Relaxed structures from a DFT study of HI adsorbed on Ir(111) precovered with 3.1 acac per nm²

They can include metastable forms and reference structures, such as a clean host or a free molecule. Learned potentials proposed many of the starting structures, and made any amorphous part.

A slab (C25H36IIr150O10), relaxed in rev-vdW-DF2 with the first 100 atoms held:
222
Lattice="13.643 0 0 -6.8215 11.8152 0 0 0 32.5" pbc="T T F"
Ir 1.364 0.788 6
Ir 4.093 0.788 6
Ir 6.821 0.788 6
Ir 9.55 0.788 6
Ir 12.279 0.788 6
Ir 0 3.151 6
Ir 2.729 3.151 6
Ir 5.457 3.151 6
Ir 8.186 3.151 6
Ir 10.914 3.151 6
Ir -1.364 5.514 6
Ir 1.364 5.514 6
Ir 4.093 5.514 6
Ir 6.822 5.514 6
Ir 9.55 5.514 6
Ir -2.729 7.877 6
Ir 0 7.877 6
Ir 2.729 7.877 6
Ir 5.457 7.877 6
Ir 8.186 7.877 6
Ir -4.093 10.24 6
Ir -1.364 10.24 6
Ir 1.364 10.24 6
Ir 4.093 10.24 6
Ir 6.822 10.24 6
Ir 0 0 8.228
Ir 2.729 0 8.228
Ir 5.457 0 8.228
Ir 8.186 0 8.228
Ir 10.914 0 8.228
Ir -1.364 2.363 8.228
Ir 1.364 2.363 8.228
Ir 4.093 2.363 8.228
Ir 6.822 2.363 8.228
Ir 9.55 2.363 8.228
Ir -2.729 4.726 8.228
Ir 0 4.726 8.228
Ir 2.729 4.726 8.228
Ir 5.457 4.726 8.228
Ir 8.186 4.726 8.228
Ir -4.093 7.089 8.228
Ir -1.364 7.089 8.228
Ir 1.364 7.089 8.228
Ir 4.093 7.089 8.228
Ir 6.821 7.089 8.228
Ir -5.457 9.452 8.228
Ir -2.729 9.452 8.228
Ir 0 9.452 8.228
Ir 2.729 9.452 8.228
Ir 5.457 9.452 8.228
Ir 0 1.575 10.456
Ir 2.729 1.575 10.456
Ir 5.457 1.575 10.456
Ir 8.186 1.575 10.456
Ir 10.914 1.575 10.456
Ir -1.364 3.938 10.456
Ir 1.364 3.938 10.456
Ir 4.093 3.938 10.456
Ir 6.822 3.938 10.456
Ir 9.55 3.938 10.456
Ir -2.729 6.301 10.456
Ir 0 6.301 10.456
Ir 2.729 6.301 10.456
Ir 5.457 6.301 10.456
Ir 8.186 6.301 10.456
Ir -4.093 8.665 10.456
Ir -1.364 8.665 10.456
Ir 1.364 8.665 10.456
Ir 4.093 8.665 10.456
Ir 6.821 8.665 10.456
Ir -5.457 11.027 10.456
Ir -2.729 11.027 10.456
Ir 0 11.027 10.456
Ir 2.729 11.027 10.456
Ir 5.457 11.027 10.456
Ir 1.364 0.788 12.684
Ir 4.093 0.788 12.684
Ir 6.821 0.788 12.684
Ir 9.55 0.788 12.684
Ir 12.279 0.788 12.684
Ir 0 3.151 12.684
Ir 2.729 3.151 12.684
Ir 5.457 3.151 12.684
Ir 8.186 3.151 12.684
Ir 10.914 3.151 12.684
Ir -1.364 5.514 12.684
Ir 1.364 5.514 12.684
Ir 4.093 5.514 12.684
Ir 6.822 5.514 12.684
Ir 9.55 5.514 12.684
Ir -2.729 7.877 12.684
Ir 0 7.877 12.684
Ir 2.729 7.877 12.684
Ir 5.457 7.877 12.684
Ir 8.186 7.877 12.684
Ir -4.093 10.24 12.684
Ir -1.364 10.24 12.684
Ir 1.364 10.24 12.684
Ir 4.093 10.24 12.684
Ir 6.822 10.24 12.684
Ir 5.454 0.018 14.896
Ir 8.192 0.011 14.905
Ir 10.907 0.002 14.931
Ir 1.362 2.381 14.897
Ir 4.1 2.374 14.907
Ir 6.814 2.368 14.931
Ir 9.543 2.352 14.903
Ir 12.261 2.355 14.893
Ir -2.732 4.743 14.894
Ir 0.008 4.734 14.906
Ir 2.723 4.73 14.934
Ir 5.452 4.716 14.905
Ir 8.169 4.72 14.892
Ir -4.084 7.099 14.909
Ir -1.369 7.091 14.931
Ir 1.36 7.078 14.903
Ir 4.076 7.082 14.893
Ir 6.819 7.108 14.897
Ir -2.732 9.44 14.908
Ir -0.017 9.444 14.892
Ir 2.725 9.47 14.896
Ir 5.465 9.464 14.909
Ir 8.181 9.455 14.934
Ir -4.11 11.807 14.894
Ir 6.817 11.804 14.908
Ir 2.711 1.551 17.046
Ir -1.383 3.914 17.045
Ir 9.558 3.966 17.049
Ir 8.166 6.279 17.048
Ir 4.073 8.642 17.045
Ir -0.019 11.005 17.045
Ir 5.458 1.547 17.126
Ir 0.01 1.603 17.053
Ir 8.193 1.567 17.137
Ir 10.936 1.585 17.109
Ir 1.367 3.907 17.127
Ir 4.105 3.928 17.144
Ir 6.851 3.949 17.115
Ir -2.721 6.266 17.122
Ir 0.013 6.286 17.142
Ir 2.761 6.312 17.116
Ir 5.466 6.33 17.052
Ir 6.823 8.635 17.129
Ir -4.082 8.655 17.144
Ir -1.329 8.666 17.109
Ir 1.372 8.691 17.052
Ir -5.426 11.034 17.119
Ir 2.726 10.998 17.125
Ir 5.463 11.023 17.144
Ir -2.719 11.057 17.053
C 8.333 1.47 19.294
O 5.204 1.605 19.294
O 10.723 1.795 19.255
C 4.255 3.819 19.294
O 1.126 3.956 19.292
O 6.648 4.166 19.285
C 0.161 6.166 19.28
O -2.985 6.303 19.3
O 2.548 6.549 19.277
C -3.914 8.523 19.313
O 6.533 8.695 19.31
O -1.517 8.799 19.274
C 5.586 10.909 19.322
O 2.437 11.056 19.294
O -5.663 11.178 19.314
C 6.816 11.668 19.544
C 9.576 2.184 19.636
C 5.491 4.557 19.637
C 1.384 6.929 19.624
C -2.671 9.267 19.55
C 8.404 0.066 19.73
H 7.465 1.974 19.726
H 3.384 4.311 19.735
H -0.721 6.638 19.725
C -3.87 7.114 19.706
H -4.786 9.039 19.724
C 5.641 9.501 19.714
H 4.711 11.422 19.728
C 4.372 2.429 19.765
C 0.335 4.795 19.795
H 0.712 1.82 20.018
H -1.964 11.235 20.03
H 12.584 1.606 20.232
H 5.986 6.553 20.231
H 1.864 8.922 20.239
C -0.079 1.127 20.33
H 10.118 4.155 20.264
H 8.218 5.785 20.291
H 4.055 8.2 20.274
H -3.722 10.998 20.276
C -2.737 10.529 20.355
H 0.087 10.578 20.511
H 2.722 1.361 20.571
C 9.533 3.3 20.637
C 5.408 5.697 20.608
C 1.286 8.062 20.603
C 8.794 6.616 20.728
C 4.661 8.997 20.733
H 8.506 3.618 20.845
H -1.413 4.128 20.784
H 4.371 5.998 20.785
H 0.245 8.355 20.77
C 3.547 1.99 20.943
C 0.698 11.425 20.856
C -0.388 4.43 21.06
H 8.108 7.402 21.06
H 4.002 9.794 21.096
H 6.864 0.412 21.214
H 0.079 0.864 21.396
H -5.578 10.288 21.381
H -2.556 10.263 21.416
H 3.118 2.841 21.486
H 4.153 1.367 21.618
H 10.003 2.942 21.572
H 0.1 3.588 21.566
H 5.866 5.374 21.562
H 9.349 6.218 21.595
H 1.736 7.732 21.559
H 5.214 8.554 21.577
H -0.473 5.295 21.733
H 1.328 11.06 21.685
I -5.708 10.074 23.004

A slab (C25H36IIr150O10), relaxed in rev-vdW-DF2 with the first 100 atoms held:
222
Lattice="13.643 0 0 -6.8215 11.8152 0 0 0 32.5" pbc="T T F"
Ir 1.364 0.788 6
Ir 4.093 0.788 6
Ir 6.821 0.788 6
Ir 9.55 0.788 6
Ir 12.279 0.788 6
Ir 0 3.151 6
Ir 2.729 3.151 6
Ir 5.457 3.151 6
Ir 8.186 3.151 6
Ir 10.914 3.151 6
Ir -1.364 5.514 6
Ir 1.364 5.514 6
Ir 4.093 5.514 6
Ir 6.822 5.514 6
Ir 9.55 5.514 6
Ir -2.729 7.877 6
Ir 0 7.877 6
Ir 2.729 7.877 6
Ir 5.457 7.877 6
Ir 8.186 7.877 6
Ir -4.093 10.24 6
Ir -1.364 10.24 6
Ir 1.364 10.24 6
Ir 4.093 10.24 6
Ir 6.822 10.24 6
Ir 0 0 8.228
Ir 2.729 0 8.228
Ir 5.457 0 8.228
Ir 8.186 0 8.228
Ir 10.914 0 8.228
Ir -1.364 2.363 8.228
Ir 1.364 2.363 8.228
Ir 4.093 2.363 8.228
Ir 6.822 2.363 8.228
Ir 9.55 2.363 8.228
Ir -2.729 4.726 8.228
Ir 0 4.726 8.228
Ir 2.729 4.726 8.228
Ir 5.457 4.726 8.228
Ir 8.186 4.726 8.228
Ir -4.093 7.089 8.228
Ir -1.364 7.089 8.228
Ir 1.364 7.089 8.228
Ir 4.093 7.089 8.228
Ir 6.821 7.089 8.228
Ir -5.457 9.452 8.228
Ir -2.729 9.452 8.228
Ir 0 9.452 8.228
Ir 2.729 9.452 8.228
Ir 5.457 9.452 8.228
Ir 0 1.575 10.456
Ir 2.729 1.575 10.456
Ir 5.457 1.575 10.456
Ir 8.186 1.575 10.456
Ir 10.914 1.575 10.456
Ir -1.364 3.938 10.456
Ir 1.364 3.938 10.456
Ir 4.093 3.938 10.456
Ir 6.822 3.938 10.456
Ir 9.55 3.938 10.456
Ir -2.729 6.301 10.456
Ir 0 6.301 10.456
Ir 2.729 6.301 10.456
Ir 5.457 6.301 10.456
Ir 8.186 6.301 10.456
Ir -4.093 8.665 10.456
Ir -1.364 8.665 10.456
Ir 1.364 8.665 10.456
Ir 4.093 8.665 10.456
Ir 6.821 8.665 10.456
Ir -5.457 11.027 10.456
Ir -2.729 11.027 10.456
Ir 0 11.027 10.456
Ir 2.729 11.027 10.456
Ir 5.457 11.027 10.456
Ir 1.364 0.788 12.684
Ir 4.093 0.788 12.684
Ir 6.821 0.788 12.684
Ir 9.55 0.788 12.684
Ir 12.279 0.788 12.684
Ir 0 3.151 12.684
Ir 2.729 3.151 12.684
Ir 5.457 3.151 12.684
Ir 8.186 3.151 12.684
Ir 10.914 3.151 12.684
Ir -1.364 5.514 12.684
Ir 1.364 5.514 12.684
Ir 4.093 5.514 12.684
Ir 6.822 5.514 12.684
Ir 9.55 5.514 12.684
Ir -2.729 7.877 12.684
Ir 0 7.877 12.684
Ir 2.729 7.877 12.684
Ir 5.457 7.877 12.684
Ir 8.186 7.877 12.684
Ir -4.093 10.24 12.684
Ir -1.364 10.24 12.684
Ir 1.364 10.24 12.684
Ir 4.093 10.24 12.684
Ir 6.822 10.24 12.684
Ir 5.461 0.019 14.896
Ir 8.195 0.01 14.903
Ir 10.902 0.007 14.924
Ir 1.344 2.354 14.882
Ir 4.097 2.372 14.905
Ir 6.817 2.375 14.929
Ir 9.551 2.357 14.907
Ir 12.273 2.354 14.904
Ir -2.72 4.744 14.913
Ir 0.008 4.738 14.893
Ir 2.73 4.726 14.909
Ir 5.454 4.723 14.906
Ir 8.178 4.726 14.893
Ir -4.083 7.104 14.91
Ir -1.361 7.089 14.929
Ir 1.361 7.088 14.895
Ir 4.068 7.088 14.926
Ir 6.818 7.125 14.914
Ir -2.732 9.441 14.907
Ir -0.015 9.444 14.901
Ir 5.429 9.441 14.94
Ir 2.721 9.466 14.922
Ir 8.175 9.463 14.947
Ir -4.113 11.807 14.886
Ir 6.808 11.809 14.899
Ir 2.726 1.574 17.033
Ir 8.176 6.283 17.049
Ir -0.02 11.015 17.041
Ir -2.708 11.057 17.039
Ir 5.463 1.546 17.13
Ir 8.193 1.58 17.139
Ir 10.938 1.605 17.098
Ir -1.328 3.927 17.071
Ir 1.346 3.882 17.053
Ir 6.86 3.956 17.116
Ir 9.559 3.974 17.054
Ir 2.747 6.215 17.088
Ir -2.693 6.265 17.139
Ir 5.48 6.319 17.052
Ir 4.053 8.63 17.135
Ir -4.088 8.651 17.143
Ir -1.353 8.661 17.104
Ir 1.344 8.68 17.1
Ir 6.809 8.659 17.149
Ir 2.726 11.038 17.113
Ir 5.449 11.025 17.089
Ir -5.389 11.054 17.1
Ir 0.01 1.534 17.232
Ir 4.103 3.912 17.153
Ir 0.054 6.295 17.2
C 0.127 0.47 19.149
O 2.249 6.014 19.057
C 1.028 6.674 19.127
C 1.328 8.201 19.133
C 5.779 11.253 19.135
O -5.506 11.567 19.087
O 10.777 1.817 19.232
C 8.383 1.549 19.299
O 5.231 1.588 19.287
C 4.234 3.775 19.301
O 6.616 4.202 19.294
O -3.017 6.315 19.297
C -3.943 8.539 19.314
O 3.733 8.594 19.255
O -1.555 8.858 19.266
O 6.644 8.978 19.266
O 2.441 11.117 19.282
C 5.432 4.618 19.535
C 9.647 2.233 19.632
C -2.713 9.3 19.56
H 4.894 11.675 19.633
C 8.41 0.136 19.708
H 7.53 2.077 19.736
H 3.344 4.245 19.736
C -3.882 7.133 19.722
H 0.515 8.726 19.651
H -4.808 9.051 19.741
C 4.46 2.423 19.824
C 2.621 8.467 19.821
C 6.191 10.004 19.825
H 5.978 6.652 20.028
H 0.926 2.222 20.123
H 0.013 5.046 20.109
H -2.021 11.252 20.098
H 4.231 6.262 20.217
C 0.129 1.482 20.284
H -0.832 2.009 20.329
C 5.253 5.883 20.328
H 8.158 5.873 20.331
C 0.172 6.126 20.254
H -0.808 6.622 20.265
H -3.799 11.021 20.254
H 10.37 4.102 20.388
C -2.815 10.551 20.377
H 0.243 10.526 20.604
C 9.645 3.322 20.662
H 8.644 3.752 20.781
C 8.807 6.644 20.776
C 0.68 11.511 20.823
H 2.869 1.511 20.89
H 6.701 0.424 20.993
C 3.809 2.04 21.123
H 0.685 6.273 21.226
H 8.187 7.455 21.176
H 0.309 0.971 21.251
C 2.634 8.477 21.325
C 6.158 9.973 21.329
H 5.426 5.633 21.395
H -2.683 10.265 21.439
H 9.96 2.882 21.628
H 9.38 6.172 21.589
H 4.448 1.347 21.688
H 3.563 2.921 21.73
H 2.702 7.429 21.667
H 1.703 8.892 21.733
H 6.098 8.941 21.7
H 3.503 9.023 21.709
H 7.098 10.424 21.693
H 5.33 10.578 21.723
H 1.282 11.422 21.745
I -1.404 7.726 23.065
H -2.038 8.383 24.417

A slab (C25H36IIr150O10), relaxed in rev-vdW-DF2 with the first 100 atoms held:
222
Lattice="13.643 0 0 -6.8215 11.8152 0 0 0 32.5" pbc="T T F"
Ir 1.364 0.788 6
Ir 4.093 0.788 6
Ir 6.821 0.788 6
Ir 9.55 0.788 6
Ir 12.279 0.788 6
Ir 0 3.151 6
Ir 2.729 3.151 6
Ir 5.457 3.151 6
Ir 8.186 3.151 6
Ir 10.914 3.151 6
Ir -1.364 5.514 6
Ir 1.364 5.514 6
Ir 4.093 5.514 6
Ir 6.822 5.514 6
Ir 9.55 5.514 6
Ir -2.729 7.877 6
Ir 0 7.877 6
Ir 2.729 7.877 6
Ir 5.457 7.877 6
Ir 8.186 7.877 6
Ir -4.093 10.24 6
Ir -1.364 10.24 6
Ir 1.364 10.24 6
Ir 4.093 10.24 6
Ir 6.822 10.24 6
Ir 0 0 8.228
Ir 2.729 0 8.228
Ir 5.457 0 8.228
Ir 8.186 0 8.228
Ir 10.914 0 8.228
Ir -1.364 2.363 8.228
Ir 1.364 2.363 8.228
Ir 4.093 2.363 8.228
Ir 6.822 2.363 8.228
Ir 9.55 2.363 8.228
Ir -2.729 4.726 8.228
Ir 0 4.726 8.228
Ir 2.729 4.726 8.228
Ir 5.457 4.726 8.228
Ir 8.186 4.726 8.228
Ir -4.093 7.089 8.228
Ir -1.364 7.089 8.228
Ir 1.364 7.089 8.228
Ir 4.093 7.089 8.228
Ir 6.821 7.089 8.228
Ir -5.457 9.452 8.228
Ir -2.729 9.452 8.228
Ir 0 9.452 8.228
Ir 2.729 9.452 8.228
Ir 5.457 9.452 8.228
Ir 0 1.575 10.456
Ir 2.729 1.575 10.456
Ir 5.457 1.575 10.456
Ir 8.186 1.575 10.456
Ir 10.914 1.575 10.456
Ir -1.364 3.938 10.456
Ir 1.364 3.938 10.456
Ir 4.093 3.938 10.456
Ir 6.822 3.938 10.456
Ir 9.55 3.938 10.456
Ir -2.729 6.301 10.456
Ir 0 6.301 10.456
Ir 2.729 6.301 10.456
Ir 5.457 6.301 10.456
Ir 8.186 6.301 10.456
Ir -4.093 8.665 10.456
Ir -1.364 8.665 10.456
Ir 1.364 8.665 10.456
Ir 4.093 8.665 10.456
Ir 6.821 8.665 10.456
Ir -5.457 11.027 10.456
Ir -2.729 11.027 10.456
Ir 0 11.027 10.456
Ir 2.729 11.027 10.456
Ir 5.457 11.027 10.456
Ir 1.364 0.788 12.684
Ir 4.093 0.788 12.684
Ir 6.821 0.788 12.684
Ir 9.55 0.788 12.684
Ir 12.279 0.788 12.684
Ir 0 3.151 12.684
Ir 2.729 3.151 12.684
Ir 5.457 3.151 12.684
Ir 8.186 3.151 12.684
Ir 10.914 3.151 12.684
Ir -1.364 5.514 12.684
Ir 1.364 5.514 12.684
Ir 4.093 5.514 12.684
Ir 6.822 5.514 12.684
Ir 9.55 5.514 12.684
Ir -2.729 7.877 12.684
Ir 0 7.877 12.684
Ir 2.729 7.877 12.684
Ir 5.457 7.877 12.684
Ir 8.186 7.877 12.684
Ir -4.093 10.24 12.684
Ir -1.364 10.24 12.684
Ir 1.364 10.24 12.684
Ir 4.093 10.24 12.684
Ir 6.822 10.24 12.684
Ir 5.455 0.018 14.892
Ir 8.192 0.011 14.901
Ir 10.908 0.006 14.934
Ir 1.362 2.381 14.892
Ir 4.099 2.373 14.905
Ir 6.814 2.366 14.931
Ir 9.544 2.353 14.904
Ir 12.261 2.357 14.898
Ir -2.729 4.745 14.891
Ir 0.008 4.735 14.904
Ir 2.723 4.728 14.934
Ir 5.452 4.713 14.908
Ir 8.169 4.72 14.896
Ir -4.085 7.098 14.907
Ir -1.366 7.093 14.93
Ir 1.361 7.077 14.907
Ir 4.076 7.081 14.898
Ir 6.82 7.108 14.892
Ir -2.733 9.44 14.908
Ir -0.016 9.448 14.896
Ir 2.726 9.471 14.893
Ir 5.464 9.461 14.908
Ir 8.181 9.456 14.933
Ir -4.111 11.809 14.898
Ir 6.814 11.802 14.909
Ir 0.009 1.602 17.045
Ir 9.562 3.965 17.043
Ir 5.471 6.327 17.046
Ir 1.376 8.691 17.044
Ir -2.719 11.056 17.047
Ir 5.462 1.544 17.114
Ir 2.708 1.554 17.053
Ir 8.2 1.574 17.137
Ir 10.937 1.595 17.134
Ir -1.383 3.918 17.054
Ir 1.374 3.904 17.113
Ir 4.11 3.934 17.147
Ir 6.848 3.951 17.127
Ir -2.712 6.273 17.101
Ir 0.019 6.299 17.145
Ir 2.757 6.314 17.128
Ir 8.166 6.279 17.052
Ir 4.075 8.641 17.054
Ir 6.832 8.633 17.117
Ir -4.081 8.663 17.142
Ir -1.331 8.68 17.124
Ir -5.433 11.042 17.131
Ir -0.019 11.01 17.054
Ir 2.732 10.999 17.107
Ir 5.465 11.024 17.147
O -2.893 6.389 19.248
O 2.419 11.056 19.243
C 8.342 1.479 19.271
O 5.166 1.613 19.28
O 10.735 1.815 19.303
C 4.29 3.868 19.293
O 1.069 3.98 19.271
O 6.684 4.132 19.296
C 0.2 6.235 19.286
O 2.594 6.492 19.293
C -3.896 8.576 19.311
O 6.594 8.762 19.322
O -1.511 8.897 19.301
C 5.624 10.968 19.323
O -5.63 11.262 19.31
C -3.9 7.125 19.524
C 5.579 9.519 19.538
C 8.311 0.035 19.6
C 4.246 2.424 19.621
C 0.122 4.783 19.567
H 7.48 1.984 19.72
H 3.435 4.383 19.739
H -0.652 6.76 19.731
H -4.785 9.058 19.726
C -2.658 9.243 19.715
H 4.741 11.463 19.736
C 6.873 11.61 19.736
C 9.603 2.035 19.804
C 5.561 4.426 19.786
C 1.475 6.753 19.804
H 8.497 5.46 20.013
H 4.249 7.904 20.011
H 2.775 0.983 20.213
H -1.271 3.267 20.163
H 7.698 7.056 20.202
H 3.521 9.537 20.191
C 8.637 6.504 20.318
C 4.433 8.943 20.311
H 0.083 10.377 20.258
H -2.327 11.255 20.316
H 0.357 1.803 20.362
H -1.837 4.947 20.447
C -0.97 4.278 20.463
C 3.2 1.931 20.574
C 0.496 11.338 20.598
H 2.403 2.669 20.709
H 5.535 6.352 20.68
H 6.505 0.239 20.757
C 0.003 0.855 20.798
H 1.224 8.596 20.815
C -2.724 10.325 20.753
H 8.791 3.594 21.01
C 5.535 5.299 21.01
C 9.511 2.767 21.113
C 1.442 7.547 21.079
H -3.746 10.495 21.108
H 12.635 0.992 21.198
H 10.483 3.153 21.436
H 8.933 6.533 21.387
H 4.721 8.958 21.382
H 7.339 9.01 21.351
H 3.687 1.735 21.549
H -0.565 4.232 21.494
H 0.693 0.584 21.612
H 4.634 5.131 21.614
H 6.44 5.143 21.613
H 2.411 7.513 21.59
H -2.076 10.051 21.603
H 1.025 11.17 21.556
H 0.636 7.201 21.742
H 9.104 2.089 21.883
I 7.488 9.231 22.975

A slab (C25H36IIr150O10), relaxed in rev-vdW-DF2 with the first 100 atoms held:
222
Lattice="13.643 0 0 -6.8215 11.8152 0 0 0 32.5" pbc="T T F"
Ir 1.364 0.788 6
Ir 4.093 0.788 6
Ir 6.821 0.788 6
Ir 9.55 0.788 6
Ir 12.279 0.788 6
Ir 0 3.151 6
Ir 2.729 3.151 6
Ir 5.457 3.151 6
Ir 8.186 3.151 6
Ir 10.914 3.151 6
Ir -1.364 5.514 6
Ir 1.364 5.514 6
Ir 4.093 5.514 6
Ir 6.822 5.514 6
Ir 9.55 5.514 6
Ir -2.729 7.877 6
Ir 0 7.877 6
Ir 2.729 7.877 6
Ir 5.457 7.877 6
Ir 8.186 7.877 6
Ir -4.093 10.24 6
Ir -1.364 10.24 6
Ir 1.364 10.24 6
Ir 4.093 10.24 6
Ir 6.822 10.24 6
Ir 0 0 8.228
Ir 2.729 0 8.228
Ir 5.457 0 8.228
Ir 8.186 0 8.228
Ir 10.914 0 8.228
Ir -1.364 2.363 8.228
Ir 1.364 2.363 8.228
Ir 4.093 2.363 8.228
Ir 6.822 2.363 8.228
Ir 9.55 2.363 8.228
Ir -2.729 4.726 8.228
Ir 0 4.726 8.228
Ir 2.729 4.726 8.228
Ir 5.457 4.726 8.228
Ir 8.186 4.726 8.228
Ir -4.093 7.089 8.228
Ir -1.364 7.089 8.228
Ir 1.364 7.089 8.228
Ir 4.093 7.089 8.228
Ir 6.821 7.089 8.228
Ir -5.457 9.452 8.228
Ir -2.729 9.452 8.228
Ir 0 9.452 8.228
Ir 2.729 9.452 8.228
Ir 5.457 9.452 8.228
Ir 0 1.575 10.456
Ir 2.729 1.575 10.456
Ir 5.457 1.575 10.456
Ir 8.186 1.575 10.456
Ir 10.914 1.575 10.456
Ir -1.364 3.938 10.456
Ir 1.364 3.938 10.456
Ir 4.093 3.938 10.456
Ir 6.822 3.938 10.456
Ir 9.55 3.938 10.456
Ir -2.729 6.301 10.456
Ir 0 6.301 10.456
Ir 2.729 6.301 10.456
Ir 5.457 6.301 10.456
Ir 8.186 6.301 10.456
Ir -4.093 8.665 10.456
Ir -1.364 8.665 10.456
Ir 1.364 8.665 10.456
Ir 4.093 8.665 10.456
Ir 6.821 8.665 10.456
Ir -5.457 11.027 10.456
Ir -2.729 11.027 10.456
Ir 0 11.027 10.456
Ir 2.729 11.027 10.456
Ir 5.457 11.027 10.456
Ir 1.364 0.788 12.684
Ir 4.093 0.788 12.684
Ir 6.821 0.788 12.684
Ir 9.55 0.788 12.684
Ir 12.279 0.788 12.684
Ir 0 3.151 12.684
Ir 2.729 3.151 12.684
Ir 5.457 3.151 12.684
Ir 8.186 3.151 12.684
Ir 10.914 3.151 12.684
Ir -1.364 5.514 12.684
Ir 1.364 5.514 12.684
Ir 4.093 5.514 12.684
Ir 6.822 5.514 12.684
Ir 9.55 5.514 12.684
Ir -2.729 7.877 12.684
Ir 0 7.877 12.684
Ir 2.729 7.877 12.684
Ir 5.457 7.877 12.684
Ir 8.186 7.877 12.684
Ir -4.093 10.24 12.684
Ir -1.364 10.24 12.684
Ir 1.364 10.24 12.684
Ir 4.093 10.24 12.684
Ir 6.822 10.24 12.684
Ir 5.46 0.019 14.897
Ir 8.196 0.011 14.903
Ir 10.904 0.007 14.927
Ir 1.343 2.354 14.883
Ir 4.095 2.372 14.905
Ir 6.816 2.373 14.928
Ir 9.552 2.357 14.908
Ir 12.274 2.354 14.906
Ir -2.718 4.744 14.914
Ir 0.008 4.74 14.894
Ir 2.728 4.727 14.909
Ir 5.453 4.723 14.904
Ir 8.177 4.725 14.892
Ir -4.084 7.103 14.909
Ir -1.361 7.089 14.932
Ir 1.36 7.088 14.896
Ir 4.068 7.088 14.926
Ir 6.818 7.123 14.912
Ir -2.732 9.442 14.903
Ir -0.014 9.445 14.899
Ir 5.431 9.44 14.94
Ir 2.723 9.466 14.922
Ir 8.176 9.463 14.946
Ir -4.113 11.807 14.886
Ir 6.809 11.809 14.901
Ir 2.725 1.574 17.032
Ir 8.178 6.282 17.047
Ir -0.019 11.017 17.039
Ir -2.71 11.053 17.043
Ir 5.459 1.545 17.131
Ir 8.191 1.581 17.137
Ir 10.943 1.603 17.101
Ir -1.327 3.927 17.072
Ir 1.344 3.883 17.055
Ir 4.1 3.913 17.149
Ir 6.856 3.954 17.109
Ir 9.562 3.974 17.053
Ir 2.744 6.216 17.09
Ir -2.697 6.267 17.143
Ir 5.48 6.317 17.051
Ir -4.085 8.648 17.142
Ir 4.055 8.63 17.134
Ir -1.349 8.666 17.1
Ir 1.346 8.68 17.099
Ir 6.813 8.655 17.141
Ir 2.724 11.039 17.118
Ir 5.449 11.021 17.094
Ir -5.388 11.054 17.101
Ir 0.008 1.53 17.237
Ir 0.054 6.296 17.209
O 2.251 6.024 19.062
C 1.032 6.687 19.139
C 1.335 8.214 19.133
C 5.789 11.229 19.143
O -5.502 11.564 19.093
C 0.124 0.457 19.153
O 6.666 8.953 19.246
C 8.357 1.532 19.303
O 5.214 1.593 19.293
O 10.753 1.781 19.263
C 4.232 3.79 19.298
O 6.615 4.192 19.271
O -2.992 6.327 19.289
C -3.929 8.549 19.283
O 3.741 8.599 19.254
O -1.547 8.925 19.252
O 2.429 11.111 19.287
C 5.437 4.623 19.52
C 9.611 2.266 19.551
H 0.523 8.742 19.648
C -2.711 9.344 19.557
H 4.897 11.633 19.647
C 8.408 0.131 19.727
H 7.502 2.064 19.729
H 3.346 4.269 19.733
H -4.797 9.032 19.74
C 4.445 2.436 19.824
C -3.753 7.182 19.804
C 2.627 8.483 19.82
C 6.224 9.977 19.821
H 6.045 6.63 20.036
H 0.91 2.219 20.126
H 8.662 4.101 20.142
H -0.009 5.086 20.138
H 4.284 6.304 20.2
H -2.04 11.271 20.203
C 0.115 1.475 20.283
H -0.849 2.001 20.311
H 10.465 4.101 20.253
C 5.289 5.886 20.322
C 0.188 6.159 20.285
H -0.77 6.691 20.339
H -3.818 11.017 20.32
C 9.553 3.508 20.388
C -2.831 10.549 20.436
H 0.23 10.538 20.627
H 8.166 6.489 20.826
H 2.86 1.502 20.878
C 0.697 11.506 20.858
H 6.742 0.435 21.065
C 3.781 2.059 21.118
C 9.186 6.827 21.084
H 0.728 6.287 21.244
H 0.289 0.971 21.256
C 2.644 8.504 21.325
C 6.226 9.927 21.322
H 9.465 3.202 21.448
H 5.434 5.62 21.39
H -2.715 10.218 21.489
H 9.7 6.007 21.599
H 4.428 1.392 21.704
H 3.504 2.943 21.707
H 2.815 7.47 21.673
H 9.09 7.702 21.742
H 1.683 8.838 21.734
H 6.285 8.89 21.679
H 3.461 9.133 21.699
H 5.345 10.432 21.739
H 7.113 10.48 21.679
H 1.324 11.384 21.759
I 11.031 1.113 23.162
H 10.364 0.779 24.611
